- complex formed between Al(CH3)2Cl and SiH3 prior to the gas-phase abstraction yielding Al(CH3)2 and SiH3Cl, doublet: r²SCAN-D4//ωB97X-D3(BJ) (remark: not checked against measurements) enthalpy change from the free reactants at 298 K -36.2 kJ/mol
- aluminum antimonide (AlSb) (F-43m, #216), point defect Mg_i: r²SCAN+rVV10 with HSE06 band edges (remark: a lower state may be missing; the guest may have taken a host atom's site; a further charge may be stable) minimum stable charge q_min 0.00 e
- O vacancy close to the interface of polar 4H-SiC surfaces with nitrided SiO2, 0.9 Å into the amorphous SiO2 from interface 1, the Si face, (0001), of 4H-SiC against nitrided SiO2, at a site bonded to 2 Si: HSE (remark: one site in one model; a metastable level; this method missed its lab check) Franck–Condon level for +2 → +1 above the valence band top of 4H-SiC 1.77 eV, relaxation energy after the vertical transition from charge +2 to +1 1.31 eV, total mass-weighted displacement, +2/+1 4.6 amu^½ Å
- amorphous InGaZnO_x (In/Ga/Zn molar ratio 10/1/1), O atom (bonded to 4 In; to 3 In without the defect; 2.41 Å from the defect) at interstitial H (charge -1; as H on metal; nearest metals In at 1.9 Å, In at 2.2 Å, In at 2.6 Å, In at 3.2 Å and In at 3.3 Å): r²SCAN (remark: not checked against measurements; a learned potential made the glass; usually not the lowest form at this charge; without the cell's charged background, about 0.2 eV higher per unit of positive charge; with the core hole its sign may differ) ΔEB(O 1s, initial state) with respect to the pristine-film O average -0.08 eV, initial-state chemical shift of the O 1s XPS binding energy from the same atom's defect-free value -0.09 eV